- heavily La-doped In2O3 (Ia-3) with 1.56% substitution on the In sublattice (4.8×10²⁰ cm⁻³), neutral dopants periodically arranged on sites of symmetry 2 with 6-fold oxygen coordination, undoped lattice constants from r2SCAN, SOC omitted: LAK on r2SCAN geometries (remark: not checked against measurements; another form is close in energy, and other methods may prefer it) calculated lowest unoccupied minus highest occupied band energy in the doped supercell over the k-point set 1.965 eV
- rutile GeO2 (P42/mnm) containing 7.5×10²⁰ cm⁻³ substitutional Nb on Ge sites (2.08% site fraction), neutral dopants arranged periodically, fixed undoped r2SCAN cell, without spin-orbit interaction: r2SCAN (remark: not checked against measurements; other states lie between the host-like edges) calculated lowest unoccupied minus highest occupied band energy in the doped supercell over the k-point set 0.180 eV
- In2O3 (Ia-3) with S on 4.17% of the O sites (1.9×10²¹ cm⁻³), periodic array of neutral dopants, at the undoped r2SCAN lattice, no spin-orbit coupling: LAK on r2SCAN geometries (remark: not checked against measurements; other states lie between the host-like edges) calculated lowest unoccupied minus highest occupied band energy in the doped supercell over the k-point set 1.677 eV